According to rev-vdW-DF2, NbRhSe2Te2 in Pm has an enthalpy of formation of -0.53 eV atom⁻¹.

According to MS-PBEl, YLaS2 in R-3m (remark: doubtful: it includes the strain energy of another functional's geometry) has an enthalpy of formation of -2.11 eV atom⁻¹.

At the r²SCAN level, Ta10W8CoRu in I4/mmm shows an enthalpy of formation of -0.13 eV atom⁻¹.

According to PET-OMAD-S (machine-learned potential), W2RuSe4 in P-1 has an enthalpy of formation of -0.43 eV atom⁻¹.

At the GGA-PBEsol level, ordered In0.4Ga0.6As0.8Sb0.2 in Imm2 shows an enthalpy of formation of -0.21 eV atom⁻¹.

According to SevenNet-l3i5 (machine-learned potential), KSeO4F in P-1 has an enthalpy of formation of -0.86 eV atom⁻¹.

At the LDA level, KICl2 in C2/c (remark: doubtful: it includes the strain energy of another functional's geometry) shows an enthalpy of formation of -1.31 eV atom⁻¹.

According to HSE06, Y2Pt2Sn in P4/mbm (remark: doubtful: it includes the strain energy of another functional's geometry) has an enthalpy of formation of -1.28 eV atom⁻¹.

At the MACE-MPA-0 (machine-learned potential) level, MnSc2Mg in P4/mmm shows an enthalpy of formation of -0.04 eV atom⁻¹.

According to GGA-PBEsol, CuWTi2 in P4/mmm has an enthalpy of formation of -0.08 eV atom⁻¹.

According to MS-PBEl, TaHf3SiGe in Aem2 has an enthalpy of formation of -0.64 eV atom⁻¹.

At the r2SCAN+SOC level, WTiB2 in Pmc2_1 shows an enthalpy of formation of -0.81 eV atom⁻¹.

At the MACE-MPA-0 (machine-learned potential) level, ZnCu2Au in Pmm2 shows an enthalpy of formation of -0.09 eV atom⁻¹.

According to r2SCAN-L, Ag3Rb2KO6 in P2/m has an enthalpy of formation of -0.79 eV atom⁻¹.

At the LDA level, KHBr2 in I4/mcm (remark: doubtful: it includes the strain energy of another functional's geometry) shows an enthalpy of formation of -1.28 eV atom⁻¹.

According to MACE-MPA-0 (machine-learned potential), Gd2Ni8SiGe in Immm has an enthalpy of formation of -0.54 eV atom⁻¹.